Simulation summary

compound & system & theory & result \\
\hline
gaseous CF3C≡CH & name: 3,3,3-trifluoropropyne & ωB97M-V//ωB97X-D3(BJ) & C 2p AO contribution to the ionized MO (vertical ionization) 89 %; F 2p AO contribution to the ionized MO (vertical ionization) 5 %; residual weight of the vertically ionized orbital after projecting out the occupied free-atom shells 6 %; root-mean-square radius of the orbital emptied on vertical ionisation 1.3 Å \\
gaseous GaMe2(NCO) & name: (isocyanato)dimethylgallium & ωB97M-V//ωB97X-D3(BJ) & C 2p AO contribution to the ionized MO (vertical ionization) 41 %; N 2p AO contribution to the ionized MO (vertical ionization) 31 %; O 2p AO contribution to the ionized MO (vertical ionization) 17 %; root-mean-square radius of the orbital emptied on vertical ionisation 2.3 Å \\
gaseous Ga(EtCp) & name: (ethylcyclopentadienyl)gallium & ωB97M-V//ωB97X-D3(BJ) & C 2p AO contribution to the ionized MO (vertical ionization) 87 %; Ga 4p AO contribution to the ionized MO (vertical ionization) 7 %; root-mean-square radius of the orbital emptied on vertical ionisation 1.9 Å \\
gaseous Mo(vinyl)F5 & name: pentafluoro(vinyl)molybdenum & ωB97M-V//ωB97X-D3(BJ) & C 2p AO contribution to the ionized MO (vertical ionization) 89 %; F 2p AO contribution to the ionized MO (vertical ionization) 5 %; residual weight of the vertically ionized orbital after projecting out the occupied free-atom shells 5 %; root-mean-square radius of the orbital emptied on vertical ionisation 1.4 Å \\
gaseous BMe2(OEt) & name: ethoxydimethylborane & ωB97M-V//ωB97X-D3(BJ) & C 2p AO contribution to the ionized MO (vertical ionization) 49 %; O 2p AO contribution to the ionized MO (vertical ionization) 27 %; B 2p AO contribution to the ionized MO (vertical ionization) 9 %; H 1s AO contribution to the ionized MO (vertical ionization) 8 %; root-mean-square radius of the orbital emptied on vertical ionisation 1.8 Å \\
gaseous SiMe3(nBu) & name: butyltrimethylsilane & ωB97M-V//ωB97X-D3(BJ) & C 2p AO contribution to the ionized MO (vertical ionization) 72 %; Si 3p AO contribution to the ionized MO (vertical ionization) 14 %; H 1s AO contribution to the ionized MO (vertical ionization) 10 %; root-mean-square radius of the orbital emptied on vertical ionisation 2.1 Å \\
gaseous SiH2Me2 & name: dimethylsilane & ωB97M-V//ωB97X-D3(BJ) & C 2p AO contribution to the ionized MO (vertical ionization) 68 %; Si 3p AO contribution to the ionized MO (vertical ionization) 18 %; H 1s AO contribution to the ionized MO (vertical ionization) 8 %; root-mean-square radius of the orbital emptied on vertical ionisation 1.8 Å \\
gaseous InMe3(NCMe) & name: (acetonitrile)trimethylindium & ωB97M-V//ωB97X-D3(BJ) & C 2p AO contribution to the ionized MO (vertical ionization) 76 %; In 5p AO contribution to the ionized MO (vertical ionization) 10 %; H 1s AO contribution to the ionized MO (vertical ionization) 5 %; C 2s AO contribution to the ionized MO (vertical ionization) 5 %; root-mean-square radius of the orbital emptied on vertical ionisation 2.1 Å \\
gaseous (CF3)2C=CH2 & name: hexafluoroisobutene & ωB97M-V//ωB97X-D3(BJ) & C 2p AO contribution to the ionized MO (vertical ionization) 86 %; F 2p AO contribution to the ionized MO (vertical ionization) 10 %; residual weight of the vertically ionized orbital after projecting out the occupied free-atom shells 5 %; root-mean-square radius of the orbital emptied on vertical ionisation 1.4 Å \\
gaseous In(MeCp)Me2 & name: dimethyl(methylcyclopentadienyl)indium & ωB97M-V//ωB97X-D3(BJ) & C 2p AO contribution to the ionized MO (vertical ionization) 90 %; H 1s AO contribution to the ionized MO (vertical ionization) 4 %; root-mean-square radius of the orbital emptied on vertical ionisation 2.0 Å \\
gaseous YCp3 & name: tris(cyclopentadienyl)yttrium & ωB97M-V//ωB97X-D3(BJ) & C 2p AO contribution to the ionized MO (vertical ionization) 98 %; root-mean-square radius of the orbital emptied on vertical ionisation 2.9 Å \\
gaseous AlCl2(hfac) & name: dichloro(hexafluoroacetylacetonato)aluminium & ωB97M-V//ωB97X-D3(BJ) & C 2p AO contribution to the ionized MO (vertical ionization) 50 %; O 2p AO contribution to the ionized MO (vertical ionization) 34 %; Cl 3p AO contribution to the ionized MO (vertical ionization) 12 %; root-mean-square radius of the orbital emptied on vertical ionisation 2.0 Å \\
gaseous Sn(allyl)Me3 & name: (allyl)trimethyltin & ωB97M-V//ωB97X-D3(BJ) & C 2p AO contribution to the ionized MO (vertical ionization) 84 %; Sn 5p AO contribution to the ionized MO (vertical ionization) 9 %; root-mean-square radius of the orbital emptied on vertical ionisation 2.1 Å \\
gaseous CuCp(SMe2) & name: (cyclopentadienyl)(dimethyl sulfide)copper & ωB97M-V//ωB97X-D3(BJ) & C 2p AO contribution to the ionized MO (vertical ionization) 70 %; Cu 3d AO contribution to the ionized MO (vertical ionization) 24 %; root-mean-square radius of the orbital emptied on vertical ionisation 1.9 Å \\
gaseous MoMe6 & name: hexamethylmolybdenum & ωB97M-V//ωB97X-D3(BJ) & C 2p AO contribution to the ionized MO (vertical ionization) 67 %; Mo 4d AO contribution to the ionized MO (vertical ionization) 17 %; H 1s AO contribution to the ionized MO (vertical ionization) 7 %; C 2s AO contribution to the ionized MO (vertical ionization) 6 %; root-mean-square radius of the orbital emptied on vertical ionisation 2.1 Å \\
gaseous In(allyl)Me2 & name: (allyl)dimethylindium & ωB97M-V//ωB97X-D3(BJ) & C 2p AO contribution to the ionized MO (vertical ionization) 83 %; In 5p AO contribution to the ionized MO (vertical ionization) 8 %; root-mean-square radius of the orbital emptied on vertical ionisation 2.0 Å \\